First-principles data

We ran BEEF-vdW on tetragonal ordered Cu2Te0.5Se2.5 [I4/m] and found that its density of states within about 0.2 eV of the Fermi energy is 0.573 states/eV per atom.